Simulation summary

Calculations on tetragonal Ag<sub>2</sub>AlBSe<sub>4</sub>(100) (I-4, no. 82) (11.5 Å thick film) with HSE06 hybrid DFT yield an E<sub>vac</sub> − E<sub>VBM</sub> of 6.1 eV.